| Formula | Case | Theory | Outward relaxation of the Ni atom [Å] | Number of surface bonds retained by the Ni atom |
|---|---|---|---|---|
| NiCl2(10-14) carrying one additional NiCl2 formula unit | added Ni atom (originally bonded to 4 Cl) carrying 1 TMEDA (TMEDA = tetramethylethylenediamine), 1.44 nm² cell | r2SCAN+rVV10 | 1.09 | 3 |